Computed values

| Formula | Space group | Theory | per-atom electron population of the occupied Ge(4p) states | Occupied Ge 4p band center relative to the Fermi level [eV] |
|---|---|---|---|---|
| Al7Ba2Ge | P-4m2 | DFT-r2SCAN | 2.9 | -3.29 |